We ran LDA on tetragonal AlZnCa4 (space group P4/mmm) and found that its density of states within about 0.2 eV of the Fermi level is 0.799 states/eV per atom.
When tetragonal NbZr2 (space group P4/nmm) is calculated with optPBE-vdW, the density of states within about 0.2 eV of the Fermi level is 1.485 states/eV per atom.
We ran PBEsol on the (001) facet of tetragonal ScCaSb (space group I4/mmm) (16.0 Å thin film) and found that its density of states within about 0.2 eV of the Fermi level is 1.232 states/eV per atom.
When the (100) facet of orthorhombic Zn4Sr2Ba (space group Immm) (4.4 Å thin film) is calculated with r2SCAN, the density of states within about 0.2 eV of the Fermi level is 0.967 states/eV per atom.
We ran HSE06 on the (100) facet of tetragonal In5Hf2 (space group P4/mbm) (10.2 Å thin film) and found that its density of states within about 0.2 eV of the Fermi level is 0.554 states/eV per atom.
We ran r2SCAN on the (10-10) surface of CoCuSn6 (space group R-3) (8.8 Å film) and found that its density of states within about 0.2 eV of the Fermi level is 0.480 states/eV per atom.
When the (110) facet of tetragonal AlY8 (space group I4/mmm) (22.1 Å thin film) is calculated with PBEsol, the density of states within about 0.2 eV of the Fermi level is 1.657 states/eV per atom.
When the (110) facet of tetragonal NiCoRu (space group I4mm) (10.8 Å thin film) is calculated with HSE06, the density of states within about 0.2 eV of the Fermi level is 0.396 states/eV per atom, the spin polarisation near the Fermi level is -22.38 % and the largest spin moment on one atom is 2.398 μB.
When a film with its surfaces parallel to the (110) planes of ordered MgZr0.5Ti0.5 (~8 Å thick, outermost Mg replaced by Li) is calculated with PBEsol (remark: doubtful: the cells may be in different spin or electronic states, so their differences needn't come from the stated change), the density of states within about 0.2 eV of the Fermi level is 1.202 states/eV per atom.
When IrCo2Ni2Al5 (space group P4mm) is calculated with r²SCAN+rVV10, the density of states within about 0.2 eV of the Fermi level is 0.301 states/eV per atom, the spin polarisation near the Fermi level is 22.74 % and the largest spin moment on one atom is 0.830 μB.
When the (11-20) facet of trigonal In2NiPt3La2 (space group P3m1) (11.4 Å thin film) is calculated with PBEsol, the density of states within about 0.2 eV of the Fermi level is 0.481 states/eV per atom.
We ran r2SCAN on a (11-20) film of La2Zr3Zn2 (about 8 Å thick (on the ordered crystal's own axes)) and found that its density of states within about 0.2 eV of the Fermi level is 1.116 states/eV per atom.
When DyAl (space group Pm-3m) is calculated with HSEsol, the density of states within about 0.2 eV of the Fermi level is 3.083 states/eV per atom, the spin polarisation near the Fermi level is -91.64 % and the largest spin moment on one atom is 5.020 μB.
We ran r²SCAN+SOC on a freestanding sheet of orthorhombic NbTe5 (space group Cmcm) (N = 2 layers) and found that its density of states within about 0.2 eV of the Fermi level is 0.422 states/eV per atom.
We ran mTASK on the (101) facet of tetragonal Al4Ta2Zr (space group I4/mmm) (8.4 Å thin film) and found that its density of states within about 0.2 eV of the Fermi level is 0.534 states/eV per atom.
When the (001) facet of orthorhombic In2IrO6 (space group Pnnm) (13.1 Å thin film) is calculated with optB88-vdW, the density of states within about 0.2 eV of the Fermi level is 0.541 states/eV per atom.